HSE06 ΔSCF gives a Hf atom (bonded to 6 O at 1.99 to 2.61 Å; 3.7 Å from the defect's centre; 0.6 Å into the amorphous HfO2 from the interface) at an O vacancy (charge +1; spin moment 1 μB; 4.1 Å into the amorphous HfO2 from the interface) in a stack of all-amorphous HfO2-on-Al2O3 stack (remark: atoms' shifts narrowly missed their lab check; one small model of the interface; the mean of any spin-split line; includes a wider rearrangement of the stack; includes a move of the unpaired electrons, which photoemission may not show; the frozen core made Hf's shifts 21% too large in test molecules) a Hf 4f core-level shift with respect to the mean binding energy in the interior of a-HfO2 without the defect of -0.68 eV.
HSE06 ΔSCF on r²SCAN geometries gives P incorporated on the O sublattice (P_O) in monoclinic HfO2 (charge +1, on the O site with 3 Hf at 2.04 to 2.14 Å, atom: Hf with 6 O at 2.04 to 2.23 Å and 1 P at 2.48 Å, 2.3 Å from the defect) (remark: such values missed their lab check, which had only other elements; the frozen core may make Hf's shifts 10 to 20% too large) a Hf 4f binding energy shift with respect to the pristine bulk of -0.24 eV.